- amorphous HfO2 with 6.7 F atoms/nm², surface Hf atom (bonded to 5 O and F, and to C of the adsorbate; 3.3 Å below the adsorbate-free surface's top heavy atom) beside intact adsorbed AlEt3, coverage 0.84 per nm²: r2SCAN ΔSCF on r2SCAN+rVV10 geometries (remark: its lab check passed, but had no case like this; one small patch, and a learned potential made the glass; the surface is metastable, as it has a lower form; less sure for a transition metal in a compound) ΔEB(Hf 4f7/2) relative to the substrate line 0.72 eV, initial-state contribution to the Hf 4f7/2 core-level shift relative to the substrate peak 0.85 eV, final-state contribution to the Hf 4f7/2 core-level shift relative to the substrate peak -0.13 eV